First-principles data

smithsonite (ZnCO₃) (R-3c), fluorine incorporated on the oxygen sublattice (F_O), in the growth that favours it most | r²SCAN with HSE06 band edges | formation energy with Fermi level in mid gap: 1.86 eV
Bi₄O₇ (P-1), self-trapped hole polaron | r2SCAN | trapping energy: 0.40 eV | level above valence band: 0.98 eV | distortion energy: 0.58 eV | hopping barrier: 0.11 eV